Calculated properties

cubic Cu4ZrLi (#216) was studied in DFT-r2SCAN, where its density ρ equals 7.08 g cm⁻³, its formation energy with respect to competing phases equals 36 meV atom⁻¹, its cohesive energy Ec equals 3.91 eV per atom and its DOS at the Fermi level equals 0.60 per eV per atom. trigonal AlGeO3 (#162) was studied in DFT-r2SCAN, where its density ρ equals 4.20 g cm⁻³, its formation energy with respect to competing phases equals 18 meV atom⁻¹ and its cohesive energy Ec equals 5.64 eV per atom. orthorhombic ZnBa2Se3 (#62) was studied in r2SCAN+rVV10, where its density ρ equals 5.40 g cm⁻³, its formation energy with respect to competing phases equals -16 meV atom⁻¹ and its cohesive energy Ec equals 4.25 eV per atom. Within DFT-r2SCAN, tetragonal Ag3Pt12Ta (#123) is found to have a density ρ of 18.91 g cm⁻³, a formation energy with respect to competing phases of 64 meV atom⁻¹, a cohesive energy Ec of 5.49 eV per atom and a DOS at the Fermi level of 0.85 per eV per atom.